DFT results

- Al2 Sn1 Te1 (space group No. 122): LDA volume 29.0 Å³ per atom
- Al5 As6 In1 (space group No. 21): HSE06 volume 23.8 Å³ per atom
- Al1 Ba1 Pt4 (space group No. 216): SCAN+rVV10 volume 18.4 Å³ per atom
- Mo1 N1 Nb1 (space group No. 157): TM volume 12.8 Å³ per atom
- Cs1 K1 Mg2 Sb2 (space group No. 99): r2SCAN volume 35.1 Å³ per atom
- Au1 Cu1 Li1 P1 Se4 (space group No. 82), uniaxial strain ∥ [001]: +1.5%: PET-MAD-S 1.6 (machine-learned potential) volume 22.3 Å³ per atom
- As1 Ga2 In3 P4 (space group No. 44), -1% biaxial strain parallel to (001): SevenNet-0 (machine-learned potential) volume 24.3 Å³ per atom
- Au2 Bi2 Cs1 K2 Rb1 (space group No. 6): mBEEF volume 40.7 Å³ per atom
- As2 Au1 Ge1 (space group No. 12), external pressure of 20 GPa: PET-OMAD-S (machine-learned potential) (remark: doubtful: it relaxed to a cell whose proportions differ from the given one's by over 8%) volume 16.3 Å³ per atom
- I2 K1 Tl1 (space group No. 160): BEEF-vdW volume 48.1 Å³ per atom
- NaAg2BiBr6 (space group R3): LDA volume 27.8 Å³ per atom
- Al3 Ga2 N5 (space group No. 160), -3.6% biaxial strain parallel to (0001): r2SCAN volume 10.2 Å³ per atom